We ran r2SCAN + T-matrix and Boltzmann transport on Zr on Si's site in 3C-SiC (space group F-43m) (neutral, 1e20 defects/cm³) (remark: this method missed its lab check; may not be converged in the phonon mesh) and found that its lattice thermal conductivity κ_L at room temperature in the mass-only approximation for defect scattering is 237 W/(m K) and its κ_lat at room temperature with the defect modeled as a pure force-constant perturbation is 281 W/(m K).
When Bi on Al's site in wurtzite AlN (space group P63mc) (neutral, 1e20 defects/cm³, averaged over directions) is calculated with PBEsol (partly with r2SCAN force constants) + T-matrix and Boltzmann transport (remark: the same calculation in r2SCAN missed its lab check), the lattice thermal conductivity κ_L at room temperature in the mass-only approximation for defect scattering is 109 W/(m K) and the κ_lat at room temperature with the defect modeled as a pure force-constant perturbation is 126 W/(m K).